(112̄0)-oriented ordered Cd₀.₅Zn₀.₅S surface (P3m1), 4.0 Å slab / DFT-PBE / surface energy: 0.24 J/m²